Task: estimate the PBE+U result for Sr₂TiPbO₆ (Fm3̄m).
Answer: volume 13.9 Å³ per atom

Q: What does LDA give for GeO (germanous oxide) (Cmc2₁) (under an applied pressure of 4 GPa)?
A: The volume is 12.7 Å³ per atom.

Q: What does PBE give for Mo₂CoNi (Pmmm)?
A: The volume is 13.1 Å³ per atom.

Q: What does PBE give for CoCuZn₄Hg₄ (Cmm2) (-1.2% [100] uniaxial strain)?
A: The volume is 20.6 Å³ per atom.

Q: What does PBE+U give for Ba4Cr2O7 (Cmce)?
A: The volume is 16.8 Å³ per atom.

Task: estimate the PBE result for Hf₂VCN₂ (P3m1).
Answer: volume 11.0 Å³ per atom

Q: What does r2SCAN give for HgSiN₂ (P3m1) (under an applied pressure of 10 GPa)?
A: The volume is 11.6 Å³ per atom.

Task: estimate the rigid-ion Morse (force field) result for Al2Zr2O7 (C2/m) (at 8 GPa).
Answer: volume 11.3 Å³ per atom